crystal & space group & theory & bulk modulus K [GPa] \\
\hline
YRb₂CsI₆ & R3, #146 & SOGGA & 9 \\
AuCa₂N & R-3m, #166 & PET-OMat-S (machine-learned potential) & 55 \\